PBEsol run on W [Im3̄m], N atom adsorption on the (110) surface, N adsorbed at the step of unreconstructed (5 4 1̄) (step line along [11̄1], 11.6 Å terraces), one per 8.2 Å of step, bonded to 2 W of the step foot, 1 W of the terrace and 1 W of the step edge (remark: not checked against measurements; on a coarse k-mesh; may be a saddle) finished: relative energy ΔE with respect to the preferred site at the step = 0.39 eV
r2SCAN+rVV10 on rescaled PBEsol geometries run on TiN [Fm3̄m], (553) face, unreconstructed, vicinal to Ti-terminated (111), second-lowest-energy step-edge termination (PBEsol, midway chemical potentials), least-coordinated atom Ti with 2 neighbours, deficit of 0.33 N atoms per period relative to bulk and terraces (remark: not checked against measurements; run without spin, though a magnetic state lies lower) finished: WF = 4.3 eV [measured: TiN (Fm-3m): work function 3.75 eV]
r2SCAN run on Se on Si's site near the interface of pseudomorphic Si0.75Ge0.25 on Si(001), 2.0 Å into the Si from interface 1, at a site bonded to 4 Si (remark: one site in one model; the same calculation in HSE06 missed its lab check) finished: energy of the +2/+1 transition level relative to the valence-band edge of Si₀.₇₅Ge₀.₂₅ = 0.00 eV, energy of the +1/0 transition level relative to the valence-band edge of Si₀.₇₅Ge₀.₂₅ = 0.35 eV
rev-vdW-DF2 run on hydroxylated α-Al2O3(0001), with 15.3 bridging OH per nm², band of the rock of CH3 bonded to Si (mixed with the antisymmetric Si-C stretch of CH3 bonded to Si; the 3rd highest in wavenumber of 3 such; one mode per cell) at the reacting site before the step O-SiMe3* + ZnEt2 → O-ZnEt* + SiMe3Et (earlier: SiMe3(NMe2) binds at O-H and loses NMe2 as HNMe2), 1.4 nm² cell (remark: not checked against measurements) finished: IR intensity per cell with the field normal to the surface = 0.1 km/mol
LAK on r2SCAN geometries run on amorphous indium-zinc oxide (1:2 In:Zn), O atom (bonded to 1 In and 3 Zn; 2.99 Å from the defect) at an O vacancy with one H 2.6 Å away (charge -1; as H on metal; the missing O was bonded to 2 In and 1 Zn; the metals nearest to the vacant site are Zn at 1.7 Å, In at 1.7 Å, In at 1.9 Å, In at 3.2 Å and Zn at 3.7 Å) (remark: such values missed their lab check; a learned potential made the glass; metals trap two of the electrons, and in HSE06 such forms are almost never as stable as charge +1) finished: ¹⁷O QCC (C_Q) = -2.32 MHz
BEEF-vdW on rev-vdW-DF2 geometries run on clean TiC(100) surface, ordered monolayer of the thiol C4H10S (R-SH → RS* + ½ H2, R = butyl) (remark: this kind of calculation missed its lab check) finished: coverage Γ of lowest E per molecule (tested at 3.57, 4.29 and 5.36) = 3.57 molecules/nm²
LAK on r2SCAN geometries run on amorphous gallium-zinc oxide (1:1 Ga:Zn), O atom (bonded to 1 Ga and 3 Zn; 3.27 Å from the defect) at an O vacancy (charge 0; the missing O was bonded to 2 Ga and 1 Zn; nearest metals Ga at 1.4 Å, Zn at 1.8 Å, Ga at 2.0 Å, Zn at 3.1 Å and Zn at 3.2 Å) (remark: such values missed their lab check; a learned potential made the glass) finished: ¹⁷O QCC (C_Q) = -3.52 MHz
LAK with a full core hole on r2SCAN geometries run on amorphous In-Zn oxide (In:Zn = 5:1), O atom (neighbours Zn at 2.00 Å (which has 5 O), In at 2.09 Å (6 O), In at 2.12 Å (6 O); 2.66 Å from the defect) at an O vacancy (charge +2; the missing O was bonded to 4 In; nearest metals In at 2.0 Å, In at 2.5 Å, In at 2.9 Å, In at 3.0 Å and Zn at 3.2 Å) (remark: such values missed their lab check; a learned potential made the glass; includes a lasting rearrangement of the glass) finished: O K-edge XAS onset shift vs. the same atom in the defect-free structure = -0.37 eV, ΔE_centroid (O K-edge XAS, relative to the same atom without the defect) = -0.07 eV
HSE06-D3(BJ)//r2SCAN+rVV10 run on clean (110) surface of GaSb, reaction CCl4(g) → CCl3* + Cl* (dissociative adsorption; CCl3 goes to the Sb atom and Cl to the Ga atom) at two bonded surface atoms (bare Ga and bare Sb), periodic surface cell, 1.58 nm² (remark: not checked against measurements) finished: binding energy before reaction (negative if bound) = -0.56 eV, energy change on going from the separated reactants to the product = -2.31 eV
r2SCAN+rVV10 run on short-circuited Mo(110)/Hf₀.₅Zr₀.₅O₂(001)/Mo(110) capacitor with a polar Pca2_1 film, 8 cation planes thick, ordered alloy, bcc Mo strained to fit the film, abrupt single-domain model, polarization counted from cubic fluorite, polarized from bottom to top, one added O atom between cation planes 3 and 4 from the bottom, one per 79 Å², neutral cell, planes counted from the interface the polarization points away from (remark: not checked against measurements) finished: DOS at the Fermi level in cation layer 7 = 0.0086 per eV per cation, DOS at the Fermi level in cation layer 8 = 0.17 per eV per cation
RPBE//rev-vdW-DF2 run on surface reaction N₂O_ads → N₂_ads + O_ads on Ru(0001) with 2.0 × 10¹⁴ cm⁻² of preadsorbed CH₂CHCHCH₂, cell cross-section 1.02 nm^2 (remark: the clean surface's value is doubtful) finished: ETS(covered) − ETS(clean), both relative to the gas phase = -0.06 eV
r2SCAN run on O vacancy with 2 added F atoms near the amorphous HfO₂/amorphous In₂O₃ interface, in the amorphous In₂O₃, 2.4 Å away from interface 1 (remark: one site in one model; a lower structure may be missing; not checked against measurements) finished: binding energy of 2 F atoms relative to separate interstitials 5.8 Å into amorphous In₂O₃ (positive if bound), Fermi level at the amorphous In₂O₃ valence-band edge = 1.63 eV
r2SCAN on HSE06 geometries run on wurtzite AlN [P63mc], Y on Al's site next to interstitial N, charge 0, spin 1/2, about Cs symmetry, nucleus: Al with 5 N at 1.88 to 1.91 Å, 1.9 Å from the atom with the most spin (remark: the isotropic part lacks core polarization) finished: ²⁷Al isotropic hyperfine coupling constant = -12.3 MHz, axial part b of the aluminum-27 hyperfine interaction (A∥ = A_iso + 2b) = 0.95 MHz
DD-r2SCAN run on zincblende GaP, defect pair of N replacing P and a Ga vacancy (N_P–V_Ga), charge-state-specific ground-state geometry (remark: not checked against measurements) finished: lowest principal elastic dipole moment at charge -1 and EF = Ev (positive sign: defect expands the lattice) = -17.3 eV, elastic dipole P_mid (intermediate eigenvalue, positive for outward expansion of the crystal), charge -1, EF = VBM = -17.3 eV, maximum principal elastic dipole, charge -1, EF − E_VBM = 0 (positive for expansion) = -2.9 eV
HSE06 on r2SCAN+rVV10 geometries run on layered hexagonal (held flat) GaN with Gd on 33.3% of the cation sites, clamped to the wurtzite phase's (0001) plane at +2% biaxial strain, one quasi-random Ga32Gd16N48 cell (remark: not checked against measurements; 4f levels left out) finished: valence band maximum relative to that of the wurtzite film, aligned at the anions = 0.49 eV, conduction-band edge referenced to that of the wurtzite film, with anion-site alignment = 0.09 eV
optB88-vdW//rev-vdW-DF2 run on reaction Ti(N(CH3)2)2Cl2* → Ti(N(CH3)2)2Cl* + Cl* on Si-terminated C54-TiSi2(111) precovered with 8.8 Si per nm², cell cross-section 1.36 nm^2 (remark: the same calculation in rev-vdW-DF2 missed its lab check on clean surfaces' barriers; DFT didn't follow the whole path) finished: forward barrier Ea,fwd, referenced to the adsorbed reactant = 0.50 eV, transition-state energy relative to the gas-phase reactant = -0.46 eV
r2SCAN run on tantalum-doped rutile GeO₂ (P42/mnm), 6.25% Ge-site substitution, 2.2×10²¹ cm⁻³, periodic neutral impurities, r2SCAN lattice of the undoped host (remark: not checked against measurements) finished: mean stress-free linear lattice strain = 0.675 %, c-axis strain εc for an unconstrained cell = 1.144 %, in-plane lattice strain (⊥ c) on relaxing the cell = 0.441 %, dopant lattice expansion coefficient β = (Δa/a)/N = 3.02 Å^3, calculated bandgap shift caused solely by the dopants' lattice strain = -0.313 eV
r2SCAN on r2SCAN+rVV10 geometries run on hydroxylated wurtzite ZnO(101̄0) slab with surface densities of 3.0 terminal OH, 3.0 bridging OH and 3.0 H₂O per nm², C atom (in C8H24N4Ta; bonded to 3 H and N; one of 8 alike) of the adsorbed product of the step O-H* + Ta(NMe2)5 → O-Ta(NMe2)4* + HNMe2, coverage = 0.75/nm2 (remark: the product may have lower forms) finished: atoms-in-molecules (AIM) charge on C in the ground state = 0.39 e, net Bader charge of the core-ionized carbon atom, core-hole charge included = -0.75 e, ΔN_Bader of the adsorbate (core-hole state minus ground state, overestimates charge transfer) = 0.10, highest minus lowest initial-state C 1s core-level shift (CLS) among like atoms = 0.33 eV
ωB97M-V//ωB97X-D3(BJ) run on gas-phase dissociation SbMe2(tBu)⁺ → SbMe(tBu)⁺ + CH3 (remark: not checked against measurements) finished: ΔE_diss(0 K) = 2.15 eV
transition-state theory with Eckart tunneling on r2SCAN-D4//ωB97X-D3(BJ) run on gas-phase protolysis NbH3Cp2 + CH3OH → NbH3(CH3O)Cp + CpH (remark: the same calculation in ωB97M-V missed its lab check on rates) finished: log10 k at 100 °C (high-pressure limit, k in cm³ molecule⁻¹ s⁻¹) = -30.6, log10 k at 200 °C (high-pressure limit, k in cm³ molecule⁻¹ s⁻¹) = -27.1, log10 k at 300 °C (high-pressure limit, k in cm³ molecule⁻¹ s⁻¹) = -24.7, log10 k at 400 °C (high-pressure limit, k in cm³ molecule⁻¹ s⁻¹) = -23.1
RPBE run on in-plane migration of the substitutional Cl plus Al-site vacancy pair along the Σ3 (112)[11̄0] symmetric tilt boundary of IrAl with the CsCl structure (remark: not checked against measurements) finished: defect formation energy at the boundary minus that of the same defect in bulk IrAl = -0.25 eV
HSE06 (partly with r2SCAN force constants) + T-matrix and Boltzmann transport run on hexagonal InN, Ta replacing In (Ta_In), q = +2, defect density 1×10²⁰ cm⁻³, without phonon-carrier scattering, orientational average (remark: the same calculation in r2SCAN missed its lab check on dopants that give free carriers; the defect's scattering is probably a little low; from a small supercell, whose images affect the defect strongly) finished: lattice thermal conductivity at 300 K with defect scattering from force-constant changes only = 78.0 W/m·K
r2SCAN+rVV10 run on MoCl₅ on Si(111) terminated by one Cl atom per surface Si atom, 0.87 intact molecules per nm² (remark: not checked against measurements; the gap nearly closes, so it's sensitive to the cell and method) finished: binding energy to the surface (negative if bound) = -0.37 eV
binary-encounter-Bethe (BEB) theory on G0W0 levels//ωB97X-D3(BJ) run on gaseous ZnMe2(OMe2), name: (dimethyl ether)dimethylzinc (remark: not checked against measurements) finished: rate coefficient for ionization by electron impact (Maxwell–Boltzmann distribution, k_BT_e = 2 eV) = 4.4e-16 m³/s, rate coefficient for ionization by electron impact (Maxwell–Boltzmann distribution, k_BT_e = 3 eV) = 3.4e-15 m³/s, rate coefficient for ionization by electron impact (Maxwell–Boltzmann distribution, k_BT_e = 5 eV) = 2.2e-14 m³/s, rate coefficient for ionization by electron impact (Maxwell–Boltzmann distribution, k_BT_e = 10 eV) = 1.2e-13 m³/s
LAK on r2SCAN geometries run on amorphous gallium-zinc oxide (5:1 Ga:Zn), O atom (bonded to 1 Ga and 2 Zn at 1.81 to 1.96 Å), sample 6, generated by quenching, no defect introduced (remark: such values missed their lab check; a learned potential made the glass) finished: ¹⁷O QCC (C_Q) = 5.02 MHz
ωB97M-V/SMD//B3LYP-D4 run on HF₂⁻-mediated Si–N bond breaking in the Si(NH₂)₃-NH₂ cluster model of silicon nitride in water, 1 M etchant, no further explicit water, associative path (remark: this method missed its lab check; with so few waters the separated reactants lie too high, so the etchant seems too reactive) finished: free energy of the pre-reaction complex with respect to the isolated reactants at 25 °C = 19.9 kJ/mol, G(TS1) − G(separated reactants) for Si–F formation at 25 °C = 67.2 kJ/mol, ΔG(INT1, adduct) at 25 °C relative to separated reactants = 2.0 kJ/mol, G(INT2, adduct) − G(separated reactants) at 25 °C = 2.6 kJ/mol, ΔG‡(TS2) with respect to the separated reactants for Si–N bond scission at 25 °C = 24.2 kJ/mol, free energy of the product complex with respect to the isolated reactants at 25 °C = -42.6 kJ/mol
r2SCAN+rVV10 run on single Ni atom adsorbed on the Ag(111) surface at a biaxial tensile strain of 1.5% finished: shortest distance to an Ag atom at the transition state of the lowest-barrier hop = 2.47 Å, hTS of the easiest hop (zero at the clean surface's outermost atom) = 1.80 Å, Bader charge at the transition state of the lowest-barrier hop = 0.11 e, adatom spin moment magnitude (Hirshfeld) at the lowest-barrier hopping saddle point = 1.11 μB
HSE06 run on β-Ga2O3 [C2/m], Cd on Ga's site, octahedral Ga site, charge -1 finished: smallest eigenvalue of the on-site force-constant matrix of Cd = 9.2 eV/Å², on-site force constant of Cd along the intermediate principal axis = 15.3 eV/Å², on-site force constant of Cd along the stiffest direction = 17.4 eV/Å²
ωB97M-V/SMD//B3LYP-D4 with no outer waters run on the aqueous conversion of [Ga(C4H13N3)(H2O)3]³⁺ (octahedral, singlet, ligand bound by 3 amine N) to [Ga(C4H14N3)(OH)(H2O)3]³⁺ (octahedral, singlet, ligand bound by 2 amine N, protonated at amine N), balanced by liquid water; ligand, in any protonation state: diethylenetriamine (remark: not checked against measurements) finished: standard Gibbs energy change at 25 °C = 2.3 kJ/mol
r2SCAN ΔSCF on r2SCAN+rVV10 geometries run on Cu(111) (clean surface), Si atom (bonded to 3 H and N, and to 2 Cu of the surface) of intact adsorbed (di-sec-butylamino)silane, coverage = 1.14/nm2 (remark: not checked against measurements) finished: core-level Si 2p3/2 binding-energy shift (relative to Si bonded to 3 H and N in gaseous SiH3(NsBu2), after adding the adsorbate-free surface's work function) = -0.99 eV, initial-state part of the Si 2p3/2 shift (relative to Si bonded to 3 H and N in gaseous SiH3(NsBu2), after adding the adsorbate-free surface's work function) = 1.96 eV, final-state (screening) part of the Si 2p3/2 shift (relative to Si bonded to 3 H and N in gaseous SiH3(NsBu2), after adding the adsorbate-free surface's work function) = -2.95 eV
PBEsol run on Pca2₁ ZrO₂ with 3.12% Be on cation sites, compensated by vacancies on 1.56% of O sites, epitaxial constraint: polar phase (001), biaxial strain -2%, orientation of lowest energy for this phase, 1 SQS, Zr₃₁BeO₆₃ (remark: not checked against measurements) finished: energy above the polar Pca2_1 film = -20.5 meV per formula unit
RPBE on r2SCAN+rVV10 geometries run on a shorted capacitor of wurtzite Al0.67Sc0.33N (0001) between Ti-ended TiN(111) electrodes, 8 cation planes thick, ordered alloy with zigzag chains of the rarer cation, rock-salt TiN strained to fit the film, abrupt single-domain model, with Sc in place of all the outermost cations at its top interface, polarized toward the top interface (remark: not checked against measurements; the electrode is strained by up to 5.6%) finished: internal electric field along the film normal (positive along the polarization) = 4.7 MV/cm